Calculated properties

PBE0-D3(BJ)//ωB97X-D3(BJ) gives the gas-phase ion-pair formation e⁻ + RuH(hfac)(CO)2 → Ru(hfac)(CO)2⁺ + H⁻ + e⁻ (hfac: hexafluoroacetylacetonato) (remark: not checked against measurements) a thermochemical threshold energy at 0 K of 10.60 eV.

CCSD(T)//ωB97X-D3(BJ) gives the gas-phase dissociative electron attachment e⁻ + SeH(NHtBu) → SeH + NHtBu⁻ (remark: not checked against measurements) a thermochemical threshold energy at 0 K of 1.44 eV.

PBE0-D3(BJ)//ωB97X-D3(BJ) predicts that Cr(CO)3(N2)⁻ formation from gaseous Cr(CO)4(N2) by electron-induced dipolar dissociation with loss of CO⁺ (remark: not checked against measurements; the double hybrid and the other functionals disagree) has a thermochemical threshold energy at 0 K of 14.03 eV.

r²SCAN-D4//ωB97X-D3(BJ) predicts that the gas-phase dissociative ionization e⁻ + CrO2(NMe2)2 → CrO(NMe2)2⁺ + O + 2 e⁻ (remark: not checked against measurements; the double hybrid and the other functionals disagree) has a thermochemical threshold energy at 0 K of 12.26 eV.

ωB97M-V//ωB97X-D3(BJ) gives the gas-phase dissociative electron attachment e⁻ + Ti(C5Me5)H3 → TiH3⁻ + C5Me5 (remark: not checked against measurements) a thermochemical threshold energy at 0 K of 2.59 eV.

r²SCAN-D4//ωB97X-D3(BJ) gives the gas-phase dissociative ionization e⁻ + CoCp(CO)(CNMe) → Co(CO)(CNMe) + Cp⁺ + 2 e⁻ (CNMe: methyl isocyanide) (remark: not checked against measurements) a thermochemical threshold energy at 0 K of 11.72 eV.

ωB97M-V//ωB97X-D3(BJ) predicts that the gas-phase dissociative electron attachment e⁻ + Y(NEtMe)2(OH) → Y(NEtMe)(OH)⁻ + NEtMe (remark: not checked against measurements) has a thermochemical threshold energy at 0 K of 2.80 eV.

CCSD(T)//ωB97X-D3(BJ) predicts that the gas-phase dissociative ionization e⁻ + GeCl3(SMe) → GeCl2(SMe) + Cl⁺ + 2 e⁻ (remark: not checked against measurements) has a thermochemical threshold energy at 0 K of 16.74 eV.

CCSD(T)//ωB97X-D3(BJ) predicts that the process e⁻ + Co(SiH3)(CO)3 → Co(CO)3⁻ + SiH3 (DEA, gas phase) (remark: not checked against measurements; some of this molecule's thresholds have a large triples correction) has a thermochemical threshold energy at 0 K of 0.48 eV.

PBE0-D3(BJ)//ωB97X-D3(BJ) gives the gas-phase ion-pair formation e⁻ + ZrCl3(NMe2) → ZrCl3⁻ + NMe2⁺ (rearranged) + e⁻ (remark: not checked against measurements; a ground state's spin is unsure) a thermochemical threshold energy at 0 K of 8.36 eV.

ωB97M-V//ωB97X-D3(BJ) predicts that the gas-phase dissociative electron attachment e⁻ + Mg(NEtMe)2 → Mg(NEtMe)⁻ + NEtMe (remark: not checked against measurements) has a thermochemical threshold energy at 0 K of 1.87 eV.

CCSD(T)//ωB97X-D3(BJ) predicts that the gas-phase dissociative ionization e⁻ + GaMe(NHtBu) → GaMe⁺ + NHtBu + 2 e⁻ (remark: not checked against measurements) has a thermochemical threshold energy at 0 K of 9.80 eV.